Formula	Space group	System	Functional	Remark	E_vac − E_VBM [eV]	experiment
zinc-blende HgSe	F-43m	(110) surface, 4.4 Å film	TPSS	-	5.43	HgSe (F-43m): ionisation energy = 5.8 eV (photoelectric threshold)
W2SSe3	P2/m, No. 10	two-dimensional (2D) nanosheet, 1-layer	PBE+D3(BJ)	doubtful	5.03	-
zinc-blende AlAs (110)	-	16.2 Å slab	PBE+D3(BJ)	-	5.32	AlAs (F-43m): ionisation energy = 6 eV
chalcopyrite AgGaSe2 (110)	-	4.2 Å slab	r2SCAN	-	6.25	-